According to rVV10, TiSnTaS$_{6}$ (Cm, No. 8) has a minimum optical phonon frequency ω$_{min}$ at the Γ point (imaginary modes negative) of 45.07 cm^-1.
At the PBEsol level, CoPt2Al4 (R-3m) shows a minimum optical phonon frequency ω$_{min}$ at the Γ point (imaginary modes negative) of 80.64 cm^-1.
At the PBEsol level, HfTi$_{3}$C$_{2}$N$_{2}$ (P4mm, No. 99) shows a minimum optical phonon frequency ω$_{min}$ at the Γ point (imaginary modes negative) of 148.1 cm^-1.
At the PET-MAD-S 1.6 (machine-learned potential) level, BeAg2SnS4 (I-4) shows a minimum optical phonon frequency ω$_{min}$ at the Γ point (imaginary modes negative) of 39.58 cm^-1.
At the PBEsol level, Ca$_{2}$Mg$_{3}$Au$_{2}$Ga (Cm, No. 8) shows a minimum optical phonon frequency ω$_{min}$ at the Γ point (imaginary modes negative) of 59.09 cm^-1.
According to PET-OMat-S (machine-learned potential), ScIn$_{2}$N$_{3}$ (Immm, No. 71) has a minimum optical phonon frequency ω$_{min}$ at the Γ point (imaginary modes negative) of 125.8 cm^-1.
According to PBEsol, V$_{3}$Cu (Cmmm, No. 65) has a minimum optical phonon frequency ω$_{min}$ at the Γ point (imaginary modes negative) of 94.47 cm^-1.
According to SevenNet-l3i5 (machine-learned potential), TaV$_{5}$W$_{6}$ (Immm, No. 71) has a minimum optical phonon frequency ω$_{min}$ at the Γ point (imaginary modes negative) of 94.45 cm^-1.
At the PBEsol level, K$_{2}$N$_{2}$Cl (C2/m, No. 12) shows a minimum optical phonon frequency ω$_{min}$ at the Γ point (imaginary modes negative) of 101.2 cm^-1.
According to PBEsol, ScZr4In (Cmmm) has a minimum optical phonon frequency ω$_{min}$ at the Γ point (imaginary modes negative) of 96.65 cm^-1.
At the SevenNet-l3i5 (machine-learned potential) level, Mn$_{2}$VS$_{4}$ (C2/m, No. 12) shows a minimum optical phonon frequency ω$_{min}$ at the Γ point (imaginary modes negative) of 100.0 cm^-1.
According to PBEsol, ZrTa$_{2}$Ir$_{2}$Ga$_{2}$ (R-3m, No. 166) has a minimum optical phonon frequency ω$_{min}$ at the Γ point (imaginary modes negative) of 86.52 cm^-1.
According to PET-OMAD-S (machine-learned potential), Sc$_{4}$AgIn$_{2}$Ga (R-3m, No. 166) has a minimum optical phonon frequency ω$_{min}$ at the Γ point (imaginary modes negative) of 66.49 cm^-1.
According to PET-OMat-S (machine-learned potential), MnGaSi (I4/mmm, No. 139) has a minimum optical phonon frequency ω$_{min}$ at the Γ point (imaginary modes negative) of 79.84 cm^-1.
At the PBEsol level, Ru4IrNiAl4 (P4mm) shows a minimum optical phonon frequency ω$_{min}$ at the Γ point (imaginary modes negative) of 74.35 cm^-1.
According to PET-OMat-S (machine-learned potential), Ag$_{2}$CdSiS$_{3}$Te (Cm, No. 8) has a minimum optical phonon frequency ω$_{min}$ at the Γ point (imaginary modes negative) of 33.71 cm^-1.
According to PBEsol, Fe$_{3}$Pt$_{2}$Pd (P4/mmm, No. 123) has a minimum optical phonon frequency ω$_{min}$ at the Γ point (imaginary modes negative) of 68.40 cm^-1.
According to PBEsol, SrLa$_{4}$Pt$_{4}$ (I4/m, No. 87) has a minimum optical phonon frequency ω$_{min}$ at the Γ point (imaginary modes negative) of 44.89 cm^-1.
At the PBEsol level, TiRh$_{2}$Al$_{3}$ (P4/mmm, No. 123) shows a minimum optical phonon frequency ω$_{min}$ at the Γ point (imaginary modes negative) of 116.5 cm^-1.
At the PBEsol level, Au$_{5}$Ag$_{6}$Sn (Immm, No. 71) shows a minimum optical phonon frequency ω$_{min}$ at the Γ point (imaginary modes negative) of 55.66 cm^-1.
According to PET-MAD-S 1.6 (machine-learned potential), PtCu8 (I4/mmm) has a minimum optical phonon frequency ω$_{min}$ at the Γ point (imaginary modes negative) of 111.5 cm^-1.
According to PET-MAD-S 1.6 (machine-learned potential), FrLi$_{2}$As (Pmmn, No. 59) has a minimum optical phonon frequency ω$_{min}$ at the Γ point (imaginary modes negative) of 25.90 cm^-1.
At the PET-MAD-S 1.6 (machine-learned potential) level, Cu2ZnSiS3Se (Cm) shows a minimum optical phonon frequency ω$_{min}$ at the Γ point (imaginary modes negative) of 70.76 cm^-1.
At the MACE-MPA-0 (machine-learned potential) level, Sr3Al2Sn4 (C2/m) shows a minimum optical phonon frequency ω$_{min}$ at the Γ point (imaginary modes negative) of 36.39 cm^-1.
At the MACE-MPA-0 (machine-learned potential) level, Ta6W5Ru (Immm) shows a minimum optical phonon frequency ω$_{min}$ at the Γ point (imaginary modes negative) of 110.4 cm^-1.
According to PBEsol, SrZnO2 (R-3m) has a minimum optical phonon frequency ω$_{min}$ at the Γ point (imaginary modes negative) of 117.5 cm^-1, an average high-frequency dielectric constant of 3.461, a long-wavelength refractive index n$_{∞}$ averaged over polarisation directions of 1.860 and a birefringence (n$_{e}$ − n$_{o}$) of 0.157.
At the PBEsol level, In$_{3}$P$_{2}$As (C2, No. 5) shows a minimum optical phonon frequency ω$_{min}$ at the Γ point (imaginary modes negative) of 56.87 cm^-1.
According to EAM (force field), Fe4Pt5Ni4 (I4/m) has a minimum optical phonon frequency ω$_{min}$ at the Γ point (imaginary modes negative) of 58.72 cm^-1.
According to r2SCAN, Cr$_{2}$Hf$_{2}$C$_{3}$ (C2/m, No. 12) has a minimum optical phonon frequency ω$_{min}$ at the Γ point (imaginary modes negative) of 127.5 cm^-1.
At the PBEsol level, Sn$_{2}$HgS$_{3}$ (I4/mmm, No. 139) shows a minimum optical phonon frequency ω$_{min}$ at the Γ point (imaginary modes negative) of 35.43 cm^-1.
At the PBEsol level, Ti$_{5}$S$_{4}$ (I4/m, No. 87) shows a minimum optical phonon frequency ω$_{min}$ at the Γ point (imaginary modes negative) of 144.5 cm^-1.
At the PBEsol level, Zr4CrZn3 (P4/mmm) shows a minimum optical phonon frequency ω$_{min}$ at the Γ point (imaginary modes negative) of 59.51 cm^-1.